initially clean Cu(111) surface with I at a coverage of 4.6 × 10¹⁴ cm⁻², recoil ejection of CuI from the surface, kick along the outward normal to the group CuI as a whole with ligands that it shared with its neighbours, which has 9 Cu-Cu and 2 I-Cu bonds to the surface and whose Cu lies 2.22 Å below the highest atom, 0.66 nm² cell at 0 K
functional: r2SCAN meta-GGA
mean length of its Cu–Cu bonds with the surface prior to the kick: 2.52 Å
mean length of its I-Cu bonds to the surface before the kick: 2.66 Å
Cu–I distance inside the group before the recoil kick: 2.67 Å
pre-recoil total Bader charge of the fragment: -0.22 e
Bader charge on the kicked Cu atom before the kick: 0.07 e
mean Bader charge on the bonded Cu neighbors before the kick: 0.04 e

monoclinic HfO2 (space group P21/c), Ir on Hf's site, charge -2, spin 1/2, about C1 symmetry, nucleus: O with 3 Hf at 2.04 to 2.13 Å, 3.03 Å from the atom with the most spin
functional: PBEsol on HSE06 geometries
remark: this charge is never the stable one; the sign means little, as η is near 1
CQ(¹⁷O): 0.67 MHz